Calculated properties

Crystal; Space group; Case; Functional; Result
NbTiMoS6; P3m1; +1% biaxial strain in the (0001) plane; HSE06+D3(BJ); "density of states within about 0.2 eV of the Fermi level 0.266 states/eV per atom; energy relative to the unstrained cell 3.066 meV/atom; mean in-plane stress, positive in tension 2.696 GPa"
Ga2SiO; I-42d; -; LDA; density of states within about 0.2 eV of the Fermi level 0.071 states/eV per atom
YFeIn; C2/m; -; r2SCAN+rVV10; "density of states within about 0.2 eV of the Fermi level 0.668 states/eV per atom; spin polarisation near the Fermi level -20.86 %; largest spin moment on one atom 2.442 μB"
CrB-type scandium monosilicide; -; +2% equibiaxial strain in (100); mBEEF; "density of states within about 0.2 eV of the Fermi level 0.515 states/eV per atom; mean Fermi velocity 4.387 10⁵ m/s; energy relative to the unstrained cell 7.773 meV/atom; mean in-plane stress, positive in tension 3.931 GPa"